First-principles data

A complex of yttrium on the hafnium site and interstitial lithium in monoclinic HfO2 (charge -1, spin 1/2, about C1 symmetry, nucleus: Hf with 7 O at 2.05 to 2.23 Å, 3.31 Å from the atom with the most spin) was studied in r²SCAN on HSE06 geometries (remark: hardly checked against measurements for such a metal; this charge is never the stable one; the orbital term is left out, and may be large; the isotropic part lacks core polarization), where its isotropic ¹⁷⁷Hf hyperfine coupling a equals 13.2 MHz and its axial ¹⁷⁷Hf hyperfine coupling b (A∥ = a + 2b) equals -0.84 MHz.